At the HSEsol level, a sheet of CoBr2 (two layers, parallel, Br over Co) shows a maximum site-projected spin moment of 2.634 μB.

At the DFT (PBE) level, PtAg in Pmmn, no. 59 (2/2 SL) (remark: doubtful) shows a N(E) within ~0.4 eV of EF of 0.731 states/eV per atom.

According to r2SCAN meta-GGA, NiCoFe2Mn2 in P4mm, no. 99 (1/1 SL) (remark: doubtful: it includes the strain energy of another functional's geometry) has an E_form of 0.03 eV atom⁻¹.

According to DFT (PBE), Ba3PBi in P63/mmc has an average volume per atom of 42.7 A^3/atom.

At the DFT (PBEsol) level, BiNaTeSe in P3m1, no. 156 (1/1 SL) shows a calculated energy band gap of 1.15 eV.

According to DFT (PBEsol), Ti2Sn in P63/mmc has an E_form of -0.41 eV atom⁻¹.

According to PET-OMat-S (machine-learned potential), Pb4MnFeSe4Te2 in P3m1 (1 + 1 superlattice) has an average volume per atom of 27.5 A^3/atom.

At the DFT (PBE) level, HgZnSeS in P3m1 (3 + 3 superlattice) shows a calculated energy band gap of 0.00 eV.

According to DFT (PBEsol), SnPdCuAg in Pm, no. 6 has an E_form of -0.18 eV atom⁻¹.

According to r2SCAN meta-GGA, a sheet of WTe2 has an ionization energy of 4.82 eV.

At the DFT (PBE) level, WTiSeS in P3m1, no. 156 shows an elastic constant C33 of 306.3 GPa, an elastic constant C44 of 129.5 GPa and a maximum phonon frequency at Γ (simulation cell) of 326.1 cm⁻¹.

According to PBE+D3(BJ), a nanosheet of MoSTe (bilayer, 0° twist, Te atop Mo) (remark: doubtful) has an E_vac − EF of 5.89 eV.

At the DFT (PBEsol) level, Cs2SnGeBr6 in P4/mmm (1 + 1 superlattice) shows an E_form of -1.30 eV atom⁻¹.

According to DFT (PBE), Ni2SSe in P-6m2, no. 187 has an E_form of -0.24 eV atom⁻¹.

According to GLLB-SC, a sheet of Ge2Sb2S5 has a calculated direct gap Eg,dir of 1.139 eV.

At the PBE+D3(BJ) level, a nanosheet of InTe (indium monotelluride) (2L, θ = 180°, Te-over-hollow registry) shows an adhesion energy between the two layers of 0.313 J m-2.

According to optB88-vdW, ZrN (zirconium nitride) in P63/mmc, no. 194 has a calculated energy band gap of 0.00 eV. In the lab, ZrN (NaCl type, Fm-3m) shows a band gap of 0 eV (a metal, no gap).

According to r2SCAN meta-GGA, NiCoFeMn in Pmmn, no. 59 (1/1 SL) has a N(E) within ~0.4 eV of EF of 0.757 states/eV per atom, a spin polarization near the Fermi level of -58.67 % and a maximum site-projected spin moment of 3.395 μB.

According to r2SCAN meta-GGA, Ni2PtPdGe4 in Pm, no. 6 (2/2 SL) (remark: doubtful: it includes the strain energy of another functional's geometry) has an E_form of -0.36 eV atom⁻¹.

According to DFT-LDA, SnZrSe2S2 in Cm, no. 8 (1/1 SL) has an average volume per atom of 23.0 A^3/atom.

According to SevenNet-0+D3(BJ) (machine-learned potential), a nanosheet of GaInSeTe (bilayer, 0° twist, Se at the hollow site) has an adhesion energy between the two layers of 0.357 J m-2.

At the GW (G₀W₀@PBE) level, GaIn2AlN4 in Cm, no. 8 (1/1 SL) shows a calculated energy band gap of 1.35 eV.

According to optB88-vdW, a sheet of TiSe2 (two layers, parallel, Se over Ti) has a N(E) within ~0.2 eV of EF of 0.218 states/eV per atom and an adhesion energy between the two layers of 0.328 J m-2.

According to LAK, diamond-cubic germanium has a calculated energy band gap of 0.18 eV.

According to MACE-MPA-0 (machine-learned potential), HfZrCoP in Pm (1 + 1 superlattice) has a Hill shear modulus of 66.60 GPa, a modulus of elasticity (Hill average) of 172.3 GPa, a maximum phonon frequency at Γ (simulation cell) of 298.8 cm⁻¹, a Poisson's ratio (Hill) of 0.293, a longitudinal acoustic velocity (polycrystalline average) of 4.984 km s⁻¹ and an isotropic aggregate VS of 2.695 km s⁻¹.

At the DFT (PBEsol) level, LuScPBi in P21/m, no. 11 (2/2 SL) shows an average distance from Lu to its 6 nearest neighbors of 2.883 Å and an average distance from Sc to its 6 nearest neighbors of 2.829 Å.

According to DFT-LDA, PdPtSi in I-4m2, no. 119 has an average volume per atom of 14.9 A^3/atom.

At the DFT (PBEsol) level, Pd2SiGe in Pmc21, no. 26 (1/1 SL) shows an E_form of -0.55 eV atom⁻¹.

According to SCAN, PbSnSi2CGe3 in Pm, no. 6 (2/2 SL) has an average volume per atom of 22.7 A^3/atom.

According to DFT-LDA, a nanosheet of Bi2Se2Te (2L, θ = 180°, Se atop Te) has an ionization energy of 5.82 eV.

According to PET-OMat-S (machine-learned potential), Ni3Sn2Sb2 in Cm has a Hill shear modulus of 41.15 GPa, a modulus of elasticity (Hill average) of 108.3 GPa, a maximum phonon frequency at Γ (simulation cell) of 237.3 cm⁻¹, a Poisson's ratio (Hill) of 0.316, a longitudinal acoustic velocity (polycrystalline average) of 4.256 km s⁻¹ and an isotropic aggregate VS of 2.208 km s⁻¹.

At the HSE03 level, a sheet of MnBi2Te4 (two layers, turned 180°, Te over Te) shows a net spin moment of 0.71 μB/atom.